Calculated properties

According to ωB97X-D3(BJ), the gas-phase oxidative addition Rh(C₂H₄)₂(acac) + HF → RhH(C₂H₄)₂(acac)F (acac: acetylacetonate) has a molar activation entropy from infinitely separated reactants along the singlet reaction path at 1 bar and 298 K of -131.5 J/(mol K) and a ΔZPE‡ (singlet, relative to separated reactants) of -0.2 kJ/mol.
At the ωB97X-D3(BJ) level, the homogeneous gas reaction SiH(CH₃)₃ + CF₃ → SiH(CH₂)(CH₃)₂ + CHF₃ (abstraction route) shows an entropy change from separated reactants to the transition state on the doublet potential energy surface at 298 K and 1 bar of -144.9 J/(mol K) and a ΔZPVE from the separated reactants to the doublet TS of -10.9 kJ/mol.
According to ωB97X-D3(BJ), the gas-phase protolysis Rh(EtCp)(cod) + N2H4 → Rh(NH2NH)(cod) + EtCpH (EtCpH: 1-ethylcyclopentadiene, cod: 1,5-cyclooctadiene) has a molar activation entropy from infinitely separated reactants along the singlet reaction path at 1 bar and 298 K of -173.5 J/(mol K) and a ΔZPE‡ (singlet, relative to separated reactants) of -7.7 kJ/mol.
According to ωB97X-D3(BJ), the gas-phase formation of WCl₃I₂ and HCl from WCl₄I and HI by protonolysis has an entropy change from separated reactants to the transition state on the doublet potential energy surface at 298 K and 1 bar of -154.7 J/(mol K) and a ΔZPVE from the separated reactants to the doublet TS of -2.0 kJ/mol.
According to ωB97X-D3(BJ), the gas-phase ligand exchange Hf(N(CH3)2)4 + Si2H6 → HfH(N(CH3)2)3 + CH3N(CH3)SiH2SiH3 has a molar activation entropy from infinitely separated reactants along the singlet reaction path at 1 bar and 298 K of -205.1 J/(mol K) and a ΔZPE‡ (singlet, relative to separated reactants) of 12.4 kJ/mol.
At the ωB97X-D3(BJ) level, the bimolecular gas-phase abstraction step H + Al(C₂H₅)₃ → Al(C₂H₄)(C₂H₅)₂ + H₂ shows an entropy change from separated reactants to the transition state on the doublet potential energy surface at 298 K and 1 bar of -107.1 J/(mol K) and a ΔZPVE from the separated reactants to the doublet TS of 0.9 kJ/mol.
According to ωB97X-D3(BJ), the gas-phase formation of Ru(CH₃O)F₄ and HF from RuF₅ and CH₃OH by protonolysis has a ΔS‡_quartet at 298 K and 1 bar versus separated reactants of -166.6 J/(mol K) and a zero-point contribution to the activation enthalpy from separated reactants, quartet path of -1.7 kJ/mol.
At the ωB97X-D3(BJ) level, the gas-phase formation of WO(CH₃O)₂Cl₂ and HCl from WO(CH₃O)Cl₃ and CH₃OH by protonolysis shows a molar activation entropy from infinitely separated reactants along the singlet reaction path at 1 bar and 298 K of -171.5 J/(mol K) and a ΔZPE‡ (singlet, relative to separated reactants) of -8.0 kJ/mol.
At the ωB97X-D3(BJ) level, the gas-phase oxygen transfer Rh(C2H4)2(acac) + N2O → RhO(C2H4)2(acac) + N2 (acac: acetylacetonate) (remark: spin-contaminated) shows a molar activation entropy from infinitely separated reactants along the singlet reaction path at 1 bar and 298 K of -136.5 J/(mol K) and a ΔZPE‡ (singlet, relative to separated reactants) of -7.2 kJ/mol.
According to ωB97X-D3(BJ), the gas-phase ligand exchange IrCl(CO)3 + SiH2I2 → IrI(CO)3 + SiH2ClI has a molar activation entropy from infinitely separated reactants along the singlet reaction path at 1 bar and 298 K of -184.8 J/(mol K) and a ΔZPE‡ (singlet, relative to separated reactants) of 2.5 kJ/mol.
According to ωB97X-D3(BJ), the vapor-phase ligand metathesis of HfHCl₃ with SiH₄ giving HfH₂Cl₂ and SiH₃Cl has a molar activation entropy from infinitely separated reactants along the singlet reaction path at 1 bar and 298 K of -151.1 J/(mol K) and a ΔZPE‡ (singlet, relative to separated reactants) of 10.5 kJ/mol.
According to ωB97X-D3(BJ), the gas-phase abstraction Rh(EtCp)(cod) + H → Rh(cyclo[C(CH2CH2)CHCHCHCH])(cod) + H2 (cod: 1,5-cyclooctadiene) has an entropy change from separated reactants to the transition state on the doublet potential energy surface at 298 K and 1 bar of -97.1 J/(mol K) and a ΔZPVE from the separated reactants to the doublet TS of -6.7 kJ/mol.
According to ωB97X-D3(BJ), the gas-phase ligand transfer Rh(hfacac)(CO)₂ + Al(CH₃)₂Cl -> RhCl(CO)₂ + Al(hfacac)(CH₃)₂ (hfac: hexafluoroacetylacetonate) has a molar activation entropy from infinitely separated reactants along the singlet reaction path at 1 bar and 298 K of -196.7 J/(mol K) and a ΔZPE‡ (singlet, relative to separated reactants) of 3.0 kJ/mol.
At the ωB97X-D3(BJ) level, the reaction of SnCl₄ with Si₂Cl₆ to form Sn(SiCl₃)Cl₃ and SiCl₄ in the gas phase shows a molar activation entropy from infinitely separated reactants along the singlet reaction path at 1 bar and 298 K of -186.2 J/(mol K) and a ΔZPE‡ (singlet, relative to separated reactants) of 2.0 kJ/mol.
According to ωB97X-D3(BJ), the gas-phase protolysis NbCl2F3 + HCl → NbCl3F2 + HF has a molar activation entropy from infinitely separated reactants along the singlet reaction path at 1 bar and 298 K of -150.9 J/(mol K) and a ΔZPE‡ (singlet, relative to separated reactants) of 1.0 kJ/mol.
According to ωB97X-D3(BJ), the gas-phase oxidative addition NbCp(CO)3 + CH4 → NbH(CH3)Cp(CO)3 has a molar activation entropy from infinitely separated reactants along the singlet reaction path at 1 bar and 298 K of -140.9 J/(mol K) and a ΔZPE‡ (singlet, relative to separated reactants) of -3.6 kJ/mol.
According to ωB97X-D3(BJ), the gas-phase protolysis Ni(CH2CHCH2)Cp + CH3CH2OH → Ni(CH3CH2O)Cp + CH3CHCH2 (remark: spin-contaminated) has a molar activation entropy from infinitely separated reactants along the singlet reaction path at 1 bar and 298 K of -172.8 J/(mol K) and a ΔZPE‡ (singlet, relative to separated reactants) of -8.9 kJ/mol.
According to ωB97X-D3(BJ), the gas-phase formation of SnCl₂I₂ and HCl from SnCl₃I and HI by protonolysis has a molar activation entropy from infinitely separated reactants along the singlet reaction path at 1 bar and 298 K of -140.7 J/(mol K) and a ΔZPE‡ (singlet, relative to separated reactants) of -2.6 kJ/mol.
At the ωB97X-D3(BJ) level, the bimolecular gas-phase abstraction step O + SiCl(CH₃)₃ → SiCl(CH₂)(CH₃)₂ + OH shows a triplet-path activation entropy from the free reactants (298 K, 1 bar) of -110.3 J/(mol K) and a ΔZPVE from separated reactants to the transition state on the triplet PES of -15.8 kJ/mol.
According to ωB97X-D3(BJ), the gas-phase formation of Ta(CH₃CH₂O)(CH₃)₂Cl₂ and CH₄ from Ta(CH₃)₃Cl₂ and CH₃CH₂OH by protonolysis has a molar activation entropy from infinitely separated reactants along the singlet reaction path at 1 bar and 298 K of -194.1 J/(mol K) and a ΔZPE‡ (singlet, relative to separated reactants) of 1.8 kJ/mol.
At the ωB97X-D3(BJ) level, the vapor-phase ligand metathesis of RhCl₃ with SiH₂I₂ giving RhCl₂I and SiH₂ClI (remark: a ground state's spin is unsure) shows a molar activation entropy from infinitely separated reactants along the singlet reaction path at 1 bar and 298 K of -194.8 J/(mol K) and a ΔZPE‡ (singlet, relative to separated reactants) of 3.4 kJ/mol.
At the ωB97X-D3(BJ) level, the gas-phase abstraction Rh(MeCp)(chd) + F → Rh(cyclo[C(CH2)CHCHCHCH])(chd) + HF (chd: 1,3-cyclohexadiene) shows an entropy change from separated reactants to the transition state on the doublet potential energy surface at 298 K and 1 bar of -142.3 J/(mol K) and a ΔZPVE from the separated reactants to the doublet TS of -11.1 kJ/mol.
At the ωB97X-D3(BJ) level, the gas-phase formation of Ni(CH₂CHCH₂)I and CH₃CHCH₂ from Ni(CH₂CHCH₂)₂ and HI by protonolysis shows a molar activation entropy from infinitely separated reactants along the singlet reaction path at 1 bar and 298 K of -139.3 J/(mol K) and a ΔZPE‡ (singlet, relative to separated reactants) of 4.0 kJ/mol.
According to ωB97X-D3(BJ), the vapor-phase conversion of ReF₆ to Re((CH₃)₃CNH)F₅ by protonolysis with (CH₃)₃CNH₂ (byproduct HF) has an entropy change from separated reactants to the transition state on the doublet potential energy surface at 298 K and 1 bar of -185.2 J/(mol K) and a ΔZPVE from the separated reactants to the doublet TS of 1.5 kJ/mol.
According to ωB97X-D3(BJ), the gas-phase oxidative-addition reaction [Rh(acac)(CO)] + HF → [RhH(acac)F(CO)] (acac: acetylacetonate) has a molar activation entropy from infinitely separated reactants along the singlet reaction path at 1 bar and 298 K of -141.1 J/(mol K) and a ΔZPE‡ (singlet, relative to separated reactants) of -1.3 kJ/mol.
At the ωB97X-D3(BJ) level, the gas-phase formation of TiCl₂I₂ and HI from TiClI₃ and HCl by protonolysis shows a molar activation entropy from infinitely separated reactants along the singlet reaction path at 1 bar and 298 K of -131.7 J/(mol K) and a ΔZPE‡ (singlet, relative to separated reactants) of -5.5 kJ/mol.
At the ωB97X-D3(BJ) level, the gas-phase formation of MoO(OH)₃Cl and HCl from MoO(OH)₂Cl₂ and H₂O by protonolysis shows a molar activation entropy from infinitely separated reactants along the singlet reaction path at 1 bar and 298 K of -154.4 J/(mol K) and a ΔZPE‡ (singlet, relative to separated reactants) of -2.8 kJ/mol.
According to ωB97X-D3(BJ), the gas-phase silylation Ti(N(CH3)2)2Cl2 + Si2H6 → Ti(N(CH3)2)(SiH3)Cl2 + SiH3N(CH3)2 has a molar activation entropy from infinitely separated reactants along the singlet reaction path at 1 bar and 298 K of -217.1 J/(mol K) and a ΔZPE‡ (singlet, relative to separated reactants) of 12.5 kJ/mol.
According to ωB97X-D3(BJ), the gas-phase abstraction Pt(CH3)2(cod) + Br → Pt(cyclo[CH2CH2CHCHCH2CHCHCH])(CH3)2 + HBr (cod: 1,5-cyclooctadiene) has an entropy change from separated reactants to the transition state on the doublet potential energy surface at 298 K and 1 bar of -110.8 J/(mol K) and a ΔZPVE from the separated reactants to the doublet TS of -19.7 kJ/mol.
According to ωB97X-D3(BJ), the gas-phase formation of Si(CH₃)₃(SCH₃) and HCl from SiCl(CH₃)₃ and CH₃SH by protonolysis has a molar activation entropy from infinitely separated reactants along the singlet reaction path at 1 bar and 298 K of -168.5 J/(mol K) and a ΔZPE‡ (singlet, relative to separated reactants) of 6.0 kJ/mol.
According to ωB97X-D3(BJ), the gas-phase abstraction Ti(CH3)2Cp2 + O → Ti(CH2)(CH3)Cp2 + OH has a triplet-path activation entropy from the free reactants (298 K, 1 bar) of -118.3 J/(mol K) and a ΔZPVE from separated reactants to the transition state on the triplet PES of -11.9 kJ/mol.
At the ωB97X-D3(BJ) level, the gas-phase formation of Al(CH₃S)(CH₃)₂ and H₂ from AlH(CH₃)₂ and CH₃SH by protonolysis shows a molar activation entropy from infinitely separated reactants along the singlet reaction path at 1 bar and 298 K of -169.6 J/(mol K) and a ΔZPE‡ (singlet, relative to separated reactants) of 2.8 kJ/mol.